| formula | space group | case | theory | remark | defect formation energy [eV] |
|---|---|---|---|---|---|
| GeSi7 | P1 | neutral Ge interstitial, 32-atom cell, Si-rich | r2SCAN | doubtful | 4.37 |
| ordered Hf0.25Zr0.75O2 | C222, no. 21 | neutral zirconium vacancy defect (site 1 of 2), 36-atom host supercell, chemical potentials taken from the elemental phases | MACE-MPA-0 (machine-learned potential) | - | 15.13 |
| Pt7Sn | Fm-3m | neutral Pt vacancy (next to 12 Pt), 32-atom cell, Pt-rich | BEEF-vdW | doubtful: it includes the strain energy of another functional's geometry | 0.93 |
| Ba2Pt4NiGe3 | P-4m2 | neutral Ge vacancy (5-fold site), 30-atom cell, from the pure elements | r2SCAN+rVV10 | - | 1.66 |
| Rh6In3B2Sn2 | P-62m | neutral Sn-on-In antisite, 26-atom cell, from the pure elements | HSE06 | doubtful: it includes the strain energy of another functional's geometry | -0.34 |
| NaGeBiTe3 | P3m1, no. 156 | neutral germanium self-interstitial, 24-atom host supercell, chemical potentials taken from the elemental phases | BLYP | doubtful: it includes the strain energy of another functional's geometry | 2.87 |
| MoNi2Si2 | P4/mbm, no. 127 | neutral silicon vacancy defect, 30-atom host supercell, chemical potentials taken from the elemental phases | HSE06 | doubtful: it includes the strain energy of another functional's geometry | 2.85 |
| CsCl-type CaPd | Pm-3m, no. 221 | neutral hydrogen interstitial, Ca-rich limit, 32-atom supercell | PET-OMat-S (machine-learned potential) | - | -0.48 |
| La2Pt3AgSn4 | P-4m2, no. 115 | neutral tin vacancy defect (site 1 of 3), 30-atom host supercell, chemical potentials taken from the elemental phases | PBEsol | - | 2.37 |
| Ta3Cu2 | I4/mmm, no. 139 | neutral copper vacancy defect, Cu-rich limit, 25-atom supercell | PET-OMat-S (machine-learned potential) | - | 1.48 |
| ordered GaTe0.25Se0.75 | Pmn21, no. 31 | neutral gallium vacancy defect (site 3 of 4), 32-atom host supercell, chemical potentials taken from the elemental phases | PBEsol+D3(BJ) | doubtful: it includes the strain energy of another functional's geometry | 2.32 |
| IrNi3Si4 | R3, no. 146 | neutral iridium vacancy defect, 32-atom host supercell, chemical potentials taken from the elemental phases | PBEsol | - | 1.99 |
| MgAgCl3 | R-3, no. 148 | neutral chlorine vacancy defect, 40-atom host supercell, chemical potentials taken from the elemental phases | PBEsol | - | 3.31 |
| Ba2AuGa3Ge4 | P-4m2, no. 115 | neutral antisite gold on the gallium sublattice (5-fold site), 40-atom host supercell, chemical potentials taken from the elemental phases | SCAN+rVV10 | doubtful: it includes the strain energy of another functional's geometry | -0.93 |
| MgMnSe2O8 | I-4m2, no. 119 | neutral antisite magnesium on the selenium sublattice (site 2 of 2), 36-atom host supercell, chemical potentials taken from the elemental phases | HSE06 | doubtful: it includes the strain energy of another functional's geometry | 0.80 |
| FrSnBr3 | Pm-3m, no. 221 | neutral francium vacancy defect, 35-atom host supercell, chemical potentials taken from the elemental phases | PBEsol | - | 3.06 |
| RbKAgP | P21/m | neutral K vacancy, 32-atom cell, from the pure elements | MACE-MPA-0+D3(BJ) (machine-learned potential) | - | 1.08 |
| SiP | - | neutral P vacancy in a sheet, 64-atom cell, P-rich | PET-OMAD-S (machine-learned potential) | - | 2.14 |
| Ni5GeAs | P4/mmm, no. 123 | neutral arsenic self-interstitial, 28-atom host supercell, chemical potentials taken from the elemental phases | PBEsol | - | 2.41 |
| MoPtNi2 | I4/mmm | neutral Pt vacancy, 32-atom cell, from the pure elements | PBEsol | - | 2.56 |
| CaLaPd5As2 | P4/mmm | neutral As-on-Pd antisite (12-fold site), 36-atom cell, from the pure elements | r2SCAN+D3(BJ) | - | 1.08 |
| Sc3RhGa2 | P4/mmm | neutral Ga vacancy, 24-atom cell, from the pure elements | SOGGA | doubtful: it includes the strain energy of another functional's geometry | 1.73 |
| CoNiSi4 | Pmmn, no. 59 | neutral carbon interstitial, 24-atom host supercell, chemical potentials taken from the elemental phases | r2SCAN | doubtful: it includes the strain energy of another functional's geometry | 4.34 |
| ZrPdZn11 | P-1, no. 2 | neutral zinc vacancy defect (next to 10 Zn), 26-atom host supercell, chemical potentials taken from the elemental phases | HSE06 | doubtful: it includes the strain energy of another functional's geometry | 0.69 |